* rupture of the Si–N linkage of Si(NH₂)₃-N(SiH₃)₂, a molecular model of silicon nitride, by HF together with acetic acid in aqueous medium, extra explicit H2O: 3, etchant: 1 mol/L, preassociated, mechanism: associative: LC-ωPBE-D3(BJ)/SMD//B3LYP-D4 (remark: this method missed its lab check; in ωB97M-V/SMD it lies below a neighboring minimum, so is no barrier from that side) TS2 free energy referenced to the free reactants (H-transfer step, T = 25 °C) -53.2 kJ mol⁻¹, free energy of the H-transfer transition state TS4 relative to the isolated reactants at 25 °C -63.8 kJ mol⁻¹
* bare Ru(0001), W atom (in Cl3W; bonded to 3 Cl, and to 3 Ru of the surface) of reacted WCl5 (split into Cl3W (on Ru) and 2 × Cl (on Ru)), coverage 0.99 per nm²: r2SCAN+rVV10 (remark: other products may be lower) length of the shortest tungsten–chlorine bond 2.32 Å, distance from W to its farthest bonded Cl neighbor 2.43 Å, smallest r(W–Ru) to a substrate atom 2.24 Å, d_max(W–Ru) to the surface 2.88 Å, height along the surface normal, measured from the adsorbate-free slab's topmost heavy atom 2.0 Å